First-principles data

[TASK] oxygen vacancy near the a-La2O3/a-SiO2 interface, 4-coordinated site (all La) in amorphous La2O3, 3.1 Å away from interface 1 (remark: one site in one model; shallow levels aren't counted; a charge may be bound only by the small cell; a lower structure may be missing): preferred charge state for a Fermi level at the valence band top of amorphous La2O3 = 2 e, defect charge state with the Fermi level at the conduction band edge of amorphous La2O3 = -2 e